A N-on-Si antisite defect in beta-Si3N4 (charge +2, spin 1/2, about Cs symmetry, nucleus: N with 3 Si at 1.72 to 1.76 Å, 2.77 Å from the atom with the most spin, mean of 2 alike) was studied in r2SCAN on HSE06 geometries, where its quadrupole coupling eQVzz/h of ¹⁴N equals -1.80 MHz and its net spin on the atom (in its Voronoi cell) equals 0.072 electrons.